Nb$_3$Ni (space group Pm$\bar{3}$n) by linear response in r2SCAN → electron-phonon coupling constant λ (r2SCAN) 0.92